We ran r2SCAN on r2SCAN+rVV10 geometries on a surface O atom (bonded to H and Si, and to Al of the adsorbate; 0.1 Å below the adsorbate-free surface's top heavy atom) beside the adsorbed product of the step O-AlMe2* + NH3 → O-AlMe(NH2)* + CH4 (earlier: AlMe3 monomer binds at O-H and loses Me as CH4) on α-cristobalite SiO$_{2}$(101) with 4.9 Q³ silanols/nm² (coverage 0.61 per nm²) (remark: the product may have lower forms) and found that its Q$_{Bader}$ of O (ground state) is -1.52 e and its QTAIM charge of O in the presence of the core hole, including the hole's charge is -1.06 e.
We ran DFT-r2SCAN on In on Hf's site in monoclinic HfO2 (space group P21/c) (charge -1, atom: O with 3 Hf at 2.11 to 2.19 Å and 1 In at 2.39 Å, 2.4 Å from the defect) and found that its QTAIM atomic charge of O in the ground state is -1.34 e and its Bader charge difference Δq of O (defective minus pristine crystal) is 0.01 e.
When a complex of a C-for-Al substitution and a C-for-Al substitution in α-Al$_{2}$O$_{3}$ (space group R-3c) (charge +2, atom: O with 1 C at 1.27 Å and 2 Al at 1.96 to 2.21 Å, 1.3 Å from the defect) is calculated with DFT-r2SCAN, the QTAIM atomic charge of O in the ground state is -1.34 e and the Bader charge difference Δq of O (defective minus pristine crystal) is 0.33 e.
When a surface O atom (bonded to Ga, and to Si of the adsorbate; 0.6 Å below the adsorbate-free surface's top heavy atom) beside the adsorbed product of the step O-H* + Si(OEt)4 → O-Si(OEt)3* + EtOH on amorphous InGaZnO4 with 6.9 OH per nm² (coverage 0.86 per nm²) is calculated with r2SCAN on r2SCAN+rVV10 geometries (remark: one small patch, and a learned potential made the glass; the surface is metastable, as it has a lower form; the product may have lower forms), the Q$_{Bader}$ of O (ground state) is -1.49 e and the QTAIM charge of O in the presence of the core hole, including the hole's charge is -0.85 e.
We ran r2SCAN on r2SCAN+rVV10 geometries on a surface O atom (bonded to H and Zr, and to Si of the adsorbate; 0.9 Å above the adsorbate-free surface's top heavy atom) beside reacted SiHCl3 (split into Cl2HSi (on O and Zr) and Cl (on Zr)) on hydroxylated (-111) surface of monoclinic ZrO$_{2}$ with 4.5 bridging OH groups per nm² (coverage 0.75 per nm²) (remark: other products may be lower) and found that its Q$_{Bader}$ of O (ground state) is -1.45 e and its QTAIM charge of O in the presence of the core hole, including the hole's charge is -0.90 e.